BeAu2SiC2 [P-6m2], in the BeAg2SiC2 lattice | DFT (LDA) | DOS within ~0.2 eV of E_F 0.367 states/eV per atom
InBAsP [Pmm2] | TPSS | DOS within ~0.2 eV of E_F 0.281 states/eV per atom
Hf2Zr [P-3m1], at 1 GPa | DFT-PBEsol | DOS within ~0.2 eV of E_F 0.868 states/eV per atom
K6CSe [P-6m2] | DFT-PBEsol (remark: doubtful) | DOS within ~0.2 eV of E_F 0.449 states/eV per atom
Ge2Ga2Te5 [P-3m1], (0001)-plane biaxial strain: +2.4% | revTPSS (remark: doubtful: the k-mesh, or the interpolation on it, may be too coarse) | DOS within ~0.2 eV of E_F 0.327 states/eV per atom
AuO2 [Cmcm], +3% (001) biaxial strain, out-of-plane dimension fixed | DFT (LDA) | DOS within ~0.2 eV of E_F 0.772 states/eV per atom
MgCrO3 [Pm-3m], in the MgVO3 lattice | DFT-PBE | DOS within ~0.2 eV of E_F 0.736 states/eV per atom | spin polarization near E_F 99.88 % | largest local magnetic moment (spin contribution) 1.780 μB
Ru2RhNi [Pmmm] | LAK | DOS within ~0.2 eV of E_F 1.280 states/eV per atom | average electron speed at the Fermi level 3.465 10⁵ m/s
GePb4C5 [R3m] | rev-vdW-DF2 | DOS within ~0.2 eV of E_F 0.288 states/eV per atom
Hf4Ru2BN [P-3m1] | DFT-r2SCAN | DOS within ~0.2 eV of E_F 0.693 states/eV per atom
CoCuAl2 [Cmme] | LDA (VWN) | DOS within ~0.2 eV of E_F 0.118 states/eV per atom
NbMoS3Se [P3m1], (10-10)-plane biaxial strain: +2.4% | DFT (LDA) | DOS within ~0.2 eV of E_F 0.466 states/eV per atom
InLiO [P4/mmm], (001)-plane biaxial strain: -1.5% | LDA+SOC | DOS within ~0.2 eV of E_F 0.155 states/eV per atom | average electron speed at the Fermi level 7.547 10⁵ m/s
Sr2TiRuO6 [P4/mmm], under 4.5 GPa pressure | TPSS | DOS within ~0.2 eV of E_F 0.305 states/eV per atom | spin polarization near E_F 21.88 % | largest local magnetic moment (spin contribution) 0.778 μB
In [Fm-3m] | DFT-PBE | DOS within ~0.2 eV of E_F 0.485 states/eV per atom | isotropic shear modulus μ (Hill approximation) 3.05 GPa | modulus of elasticity (Hill average) 8.89 GPa | elastic constant C11 35.61 GPa | elastic constant C12 34.66 GPa | elastic constant C44 8.03 GPa; vs measured: In (A6, I4/mmm): shear modulus = 3.68 GPa; In (face-centred tetragonal, I4/mmm): Young's modulus = 10.8 GPa
TiV [Pmmn], in the TiTa lattice | DFT-PBE | DOS within ~0.2 eV of E_F 1.591 states/eV per atom